Computed values

Task: estimate the PBEsol result for ordered Mg0.5Zn0.5S (P3m1, #156).
Answer: calculated Eg 2.39 eV

Q: What does v2-sregTM give for Ag3GaSr4 (Pmm2, #25) (with the lattice vectors of Sr4Zn3Ga)?
A: The calculated Eg is 0.00 eV.

Task: estimate the HSE06 result for Co6Fe5In (Immm, #71) (+0.8% biaxial strain parallel to (001)).
Answer: calculated Eg 0.00 eV

Q: What does HSE06+D3 give for HfS2I2 (P-1)?
A: The calculated Eg is 2.33 eV.